Simulation summary

At the r2SCAN meta-GGA level, ScTiCo2 (space group P4/mmm) (remark: doubtful) shows a net magnetization of 0.3 Bohr magnetons per atom.
At the GGA-PBEsol level, iron on the manganese site (14-fold site) in Mn₄Co₅Ni (space group No. 123) (25% Fe substitution) shows a density of electronic states g(E) within roughly 0.4 eV on either side of the Fermi level of 1.123 states/eV per atom, a degree of spin polarisation around E_F of 4.76 %, a total magnetization of the cell of 18.14 μ_B and a maximum local spin moment of 2.722 μ_B.
At the WC level, S substituting for Sb (site 3 of 3) in GaBPSb (space group Cm) (1 in 6) shows a density of electronic states g(E) within roughly 0.4 eV on either side of the Fermi level of 0.154 states/eV per atom.
At the mBEEF level, HfCoAs (space group Pnma) shows a calculated electronic band gap of 0.0 eV.